tetragonal W3As4 (space group I4/mmm)
functional: PET-OMAD-S (machine-learned potential)
Hill shear modulus: 98.11 GPa
Hill Young's modulus E_H: 244.1 GPa
elastic tensor component C11: 305.2 GPa
elastic tensor component C12: 151.4 GPa
elastic tensor component C13: 80.52 GPa
elastic tensor component C33: 229.5 GPa

tetragonal PbSrTe2 (space group P4/mmm), lattice fixed to that of CaPbTe2
functional: SG4
Hill shear modulus: 23.62 GPa
Hill Young's modulus E_H: 61.82 GPa
elastic tensor component C11: 89.99 GPa
elastic tensor component C12: 63.02 GPa
elastic tensor component C13: 10.78 GPa

tetragonal IrPt9Mg2 (space group P4/mmm)
functional: HSE
remark: doubtful
Hill shear modulus: 87.64 GPa
Hill Young's modulus E_H: 231.7 GPa
elastic tensor component C11: 288.1 GPa
elastic tensor component C12: 180.2 GPa
elastic tensor component C13: 180.4 GPa
elastic tensor component C33: 290.9 GPa

rhombohedral AlIn3ScN5 (space group R3m)
functional: SevenNet-0 (machine-learned potential)
Hill shear modulus: 51.26 GPa
Hill Young's modulus E_H: 136.0 GPa
elastic tensor component C11: 210.2 GPa
elastic tensor component C12: 92.25 GPa
elastic tensor component C13: 80.46 GPa
elastic tensor component C33: 249.1 GPa

monoclinic SnBePSb (space group Cc), lattice fixed to that of BeSnPAs
functional: PET-OMAD-S (machine-learned potential)
Hill shear modulus: 35.71 GPa
Hill Young's modulus E_H: 95.44 GPa
Poisson's ratio (Hill): 0.336
longitudinal wave velocity of the polycrystalline aggregate: 5.067 km/s
v_t (polycrystal): 2.517 km/s
θ_D from the mean sound velocity: 306.5 K

monoclinic VTiO4 (space group C2/m)
functional: CHGNet 0.3.0 (machine-learned potential)
Hill shear modulus: 37.34 GPa
Hill Young's modulus E_H: 102.6 GPa
Poisson's ratio (Hill): 0.373
longitudinal wave velocity of the polycrystalline aggregate: 7.062 km/s
v_t (polycrystal): 3.174 km/s
θ_D from the mean sound velocity: 463.6 K

monoclinic Cd3Y2Si2 (space group C2/m), lattice fixed to that of Y2Al3Si2
functional: PET-OMat-S (machine-learned potential)
Hill shear modulus: 55.38 GPa
Hill Young's modulus E_H: 144.4 GPa
Poisson's ratio (Hill): 0.304
longitudinal wave velocity of the polycrystalline aggregate: 5.271 km/s
v_t (polycrystal): 2.799 km/s
θ_D from the mean sound velocity: 347.9 K

orthorhombic Hg3STe2 (space group Imm2)
functional: r²SCAN
Hill shear modulus: 13.95 GPa
Hill Young's modulus E_H: 37.90 GPa
Poisson's ratio (Hill): 0.358
longitudinal wave velocity of the polycrystalline aggregate: 2.873 km/s
v_t (polycrystal): 1.351 km/s
θ_D from the mean sound velocity: 142.3 K

MgZrPd2 (space group Fm-3m)
functional: PET-MAD-S 1.6 (machine-learned potential)
Hill shear modulus: 25.23 GPa
Hill Young's modulus E_H: 70.38 GPa
elastic tensor component C11: 130.7 GPa
elastic tensor component C12: 102.1 GPa
elastic tensor component C44: 36.89 GPa
Poisson's ratio (Hill): 0.395

tetragonal W2Nb5 (space group I4/mmm)
functional: PET-OMat-S (machine-learned potential)
Hill shear modulus: 28.75 GPa
Hill Young's modulus E_H: 82.30 GPa
elastic tensor component C11: 289.3 GPa
elastic tensor component C12: 165.1 GPa
elastic tensor component C13: 153.5 GPa
elastic tensor component C33: 274.9 GPa

orthorhombic Mn2CaO3 (space group Immm)
functional: PET-OMat-S (machine-learned potential)
Hill shear modulus: 65.42 GPa
Hill Young's modulus E_H: 167.4 GPa
highest Gamma-point phonon wavenumber of the calculated cell: 510.7 cm⁻¹
Poisson's ratio (Hill): 0.280
longitudinal wave velocity of the polycrystalline aggregate: 6.931 km/s
v_t (polycrystal): 3.833 km/s

GaBSi4As2 (space group I-4)
functional: PET-MAD-S 1.6 (machine-learned potential)
Hill shear modulus: 58.48 GPa
Hill Young's modulus E_H: 143.7 GPa
elastic tensor component C11: 143.1 GPa
elastic tensor component C12: 61.78 GPa
elastic tensor component C13: 59.30 GPa
elastic tensor component C33: 147.1 GPa